Simulation summary

With r2SCAN meta-GGA, we obtain for orthorhombic CaY$_{3}$Pt$_{2}$ (Pmc2$_{1}$, No. 26) a width of hyperbolic range of 0.00 eV and a mean interband ε2 from 800 to 2500 nm of 27.
With r2SCAN+rVV10, we obtain for orthorhombic TlEuBr$_{3}$ (Cmcm, No. 63) an energy above hull of 32 meV/atom, a cohesive energy of 3.60 eV/atom, a density of 5.84 g/cm³ and a formation energy with spin-orbit coupling of -1.724 eV/atom.
Calculations on Cs5AsSe4F2 (Amm2) with r2SCAN+rVV10 yield a hole mass (along b) of 6.6 m_e and a hole mass (along c) of 15 m_e.
With HSE06 hybrid DFT, we obtain for Se2IBr (C2/c) a calculated least direct gap of 1.15 eV, a calculated band gap with spin-orbit coupling of 1.10 eV and a calculated least direct gap with spin-orbit coupling of 1.13 eV.
With r2SCAN meta-GGA, we obtain for hexagonal YHS (P$\bar{6}$m2, No. 187) an electron density of states mass of 0.33 m_e, an effective density of conduction states at 300 K of 4.8e+18 per cm³, a distance to the next conduction band of 1.97 eV, a hole mass of 0.28 m_e, a hole density of states mass of 0.35 m_e and an effective density of valence states at 300 K of 5.2e+18 per cm³.
With r2SCAN meta-GGA, we obtain for tetragonal MgPdPt$_{2}$ (P4/mmm, No. 123) a volume of 15.2 Å³ per atom.
With HSE06 hybrid DFT, we obtain for monoclinic C$_{6}$H$_{16}$In$_{2}$N$_{2}$Se$_{5}$ (C2/c, No. 15) a calculated band gap of 2.80 eV.
With r2SCAN meta-GGA, we obtain for cubic Ba$_{2}$B$_{12}$H$_{12}$ (Fm$\bar{3}$, No. 202) an electrons outside the atoms per formula unit of 0.02.